Calculated properties

TaWMo2N4 (P3m1), +0.5% uniaxial strain along [0001] by PBEsol → lattice constant a 2.846 Å, lattice constant c 22.98 Å, density 12.62 g/cm³, mean distance to the nearest neighbour 2.175 Å, shortest distance from Mo to its first shell of neighbours 2.157 Å, longest distance from Mo to its first shell of neighbours 2.192 Å